Calculated properties

Q: What does PET-OMat-S (machine-learned potential) give for Ca6BiPbN2 (space group Fm-3m) (remark: without LO-TO splitting)?
A: The top zone-centre optical mode is 369 1/cm.

Q: What does DFT (PBE) give for WHfCAl (space group R3m) (remark: without LO-TO splitting)?
A: The top zone-centre optical mode is 663 1/cm.

Task: estimate the PET-MAD-S 1.6+D3(BJ) (machine-learned potential) result for tetragonal ordered In0.5Al0.5Sb (space group P-4m2, no. 115) (remark: without LO-TO splitting).
Answer: top zone-centre optical mode 313 1/cm

Task: estimate the PBE+D3(BJ) result for hexagonal ordered W0.5Mo0.5O2 (space group P-6m2, no. 187) (remark: without LO-TO splitting).
Answer: top zone-centre optical mode 722 1/cm

Q: What does DFT (PBE) give for orthorhombic ordered Sc0.5Ga0.5N (space group Pmmn, no. 59) (remark: without LO-TO splitting)?
A: The top zone-centre optical mode is 613 1/cm.

Task: estimate the PET-OMAD-S (machine-learned potential) result for MgW (space group Cmmm) (-0.75% biaxial strain in the (001) plane) (remark: without LO-TO splitting).
Answer: top zone-centre optical mode 290 1/cm

Q: What does PET-OMat-S (machine-learned potential) give for monoclinic Cd3Mg3Te8Zn2 (space group Pm, no. 6) (remark: without LO-TO splitting)?
A: The top zone-centre optical mode is 262 1/cm.

Q: What does DFT-LDA give for hexagonal MoS2Te2W (space group P-6m2, no. 187) (remark: without LO-TO splitting)?
A: The top zone-centre optical mode is 411 1/cm.